DFT results

When Be₃PN in Imma is calculated with r²SCAN, the heat of formation is -0.42 eV atom⁻¹. When PaTaO5 in C2/c is calculated with r²SCAN, the heat of formation is -3.50 eV atom⁻¹. When CuAlO₂ in I-4m2 is calculated with r²SCAN, the heat of formation is -2.13 eV atom⁻¹. When (Br₂)(NH₃)₂ in R-3m is calculated with rev-vdW-DF2, the heat of formation is -0.28 eV atom⁻¹. In the lab, (Br2)(NH3)2 (solid) shows a formation enthalpy of -0.281 eV/atom (298 K). We ran r²SCAN on Hf3Rh4Sn4 in P-43m and found that its heat of formation is -0.52 eV atom⁻¹. We ran r²SCAN on Ir₉Si in P4/m and found that its heat of formation is -0.05 eV atom⁻¹. We ran r²SCAN on OsSbAs in Pmn2₁ and found that its heat of formation is -0.14 eV atom⁻¹. We ran r²SCAN on CaBiAlO₄ in I4mm and found that its heat of formation is -2.53 eV atom⁻¹. When LiV₂O₄ in Cm is calculated with r2SCAN+U, the heat of formation is -2.49 eV atom⁻¹. We ran r2SCANh on Be₃As₂ in I-42d and found that its heat of formation is -0.19 eV atom⁻¹. When PtInSn in F-43m is calculated with r²SCAN, the heat of formation is -0.56 eV atom⁻¹. When CaMn2Al2 in I4/mmm is calculated with r²SCAN, the heat of formation is -0.06 eV atom⁻¹. When Na₅(C₂)(CN)(CN₂) in Imm2 is calculated with r²SCAN, the heat of formation is -0.26 eV atom⁻¹. When Sc₂MnSi₂ in P4/mbm is calculated with r²SCAN, the heat of formation is -0.73 eV atom⁻¹. We ran r²SCAN on Fe₂P₂O₇ in P-1 and found that its heat of formation is -2.06 eV atom⁻¹. When Na₆NbPS₈ in F-43m is calculated with r²SCAN, the heat of formation is -1.13 eV atom⁻¹.